Y$_2$ZrO$_5$ (P2$_1$/c) by r²SCAN → volume 13.4 Å³ per atom
Ti2AlB2 (P-6m2) by r²SCAN → shear modulus 148 GPa, Young's modulus 341 GPa
As$_{10}$Se$_3$(0001) surface (R-3m) by r²SCAN+D4 → work function 4.34 eV
NiSb$_2$O$_4$ (P4$_2$/mbc) by Boltzmann equation in r²SCAN+U → share of the lattice thermal conductivity that is tunnelling between modes at 300 K by the Boltzmann equation in r2SCAN+U 9.64 %, mean width of the phonons, as a share of their frequency, in r2SCAN+U at 300 K 2.0 %
NbVCo (Cmcm) by r²SCAN → bulk modulus 202 GPa
MgS (F-43m) by r²SCAN → largest coupling of a longitudinal thickness vibration 2.1 %, largest longitudinal piezoelectric strain coefficient 5.5 pC/N, largest longitudinal piezoelectric stress coefficient 0.35 C/m², largest transverse coefficient e31,f of a clamped film 0.31 C/m², largest longitudinal piezoelectric voltage coefficient 93.7 mV m/N, largest harvesting figure e31,f²/ε 1.7 GPa
Mg$_2$GaSbO$_6$ (R3) by HSE06 → computed least direct gap 4.61 eV
ZrSnO$_4$ (Cmmm) by r²SCAN+rVV10 → computed least direct gap 2.86 eV
pyrite-type MgSe$_2$ (Pa-3) by Boltzmann equation in r²SCAN+rVV10 → share of the lattice thermal conductivity that is tunnelling between modes at 300 K by the Boltzmann equation in r2SCAN 1.83 %, ratio of the best direction's lattice thermal conductivity to the worst's at 300 K by the Boltzmann equation in r2SCAN 1.00, lattice thermal conductivity in its worst direction at 300 K by the Boltzmann equation in r2SCAN 7.40 W/(m K), mean width of the phonons, as a share of their frequency, at 300 K by the Boltzmann equation in r2SCAN 1.13 %, mean lattice thermal conductivity at 300 K by the Boltzmann equation in r2SCAN 7.40 W/(m K), mean lattice thermal conductivity in r2SCAN with dispersion forces at 300 K in grains of 20 nm 2.67 W/(m K)
Ca$_2$FeNbO$_6$ (P2$_1$/c) by HSE06 → computed band gap 3.53 eV
CaTi$_4$O$_9$ (P4/n) by Boltzmann equation in r²SCAN → share of the lattice thermal conductivity that is tunnelling between modes at 300 K by the Boltzmann equation in r2SCAN 11.09 %, ratio of the best direction's lattice thermal conductivity to the worst's at 300 K by the Boltzmann equation in r2SCAN 1.49, lattice thermal conductivity in r2SCAN at 300 K in the worst direction 4.10 W/(m K), mean width of the phonons, as a share of their frequency, at 300 K by the Boltzmann equation in r2SCAN 1.46 %, mean lattice thermal conductivity at 300 K by the Boltzmann equation in r2SCAN 5.44 W/(m K)
Zr3HgO (Pm-3m) by PBEsol → formation energy -1.25 eV per atom
ScGe$_3$Te$_6$ (P-1) by r²SCAN+rVV10 → volume 32.0 Å³ per atom
K$_2$GeTe$_4$ (P2$_1$/c) by an optimally tuned hybrid with spin-orbit coupling → computed band gap 2.27 eV
WFe22B6 (F-43m) by r²SCAN → bulk modulus 184 GPa
MgTi4N5 (Immm) by r²SCAN → bulk modulus 268 GPa